Task: estimate the ωB97X-D3(BJ) result for gaseous AlH2(tBu)⁻ (doublet, anion of: (tert-butyl)dihydridoaluminium).
Answer: Al(center)–H(ligand) distance 1.642 Å, Al(center)–C(ligand) distance 2.038 Å, ∠C–Al–H 109 ° and H–Al–H angle 111 °